Computed values

- Al2NTi6 in I4/mmm: r2SCAN volume 15.1 Å³ per atom